{"formula": "monoclinic hafnium triselenide (HfSe₃)", "sg": "P2₁/m", "xc": "r²SCAN+rVV10", "volume [Å³ per atom]": 23.6}
{"formula": "trigonal Hf₇Ti₂N₈Cl₂", "sg": "P3̄m1", "case": "no spin", "xc": "PBE", "volume [Å³ per atom]": 13.3}
{"formula": "Fe2RuCl6", "sg": "P-1", "xc": "r²SCAN+rVV10", "volume [Å³ per atom]": 20.5}
{"formula": "SrCaFeF6", "sg": "Imm2", "xc": "r2SCAN", "volume [Å³ per atom]": 13.3}
{"formula": "rhombohedral Ag₂SnBr₆", "sg": "R3̄", "xc": "r²SCAN+rVV10", "volume [Å³ per atom]": 28.3}
{"formula": "HfMnP", "sg": "P-62m", "xc": "r2SCAN", "volume [Å³ per atom]": 14.4}
{"formula": "cubic Tm₃GaN", "sg": "Pm3̄m", "xc": "PBE", "volume [Å³ per atom]": 20.2}
{"formula": "monoclinic Tl₂ZrSe₃", "sg": "P2₁/m", "xc": "r²SCAN+rVV10", "volume [Å³ per atom]": 27.9}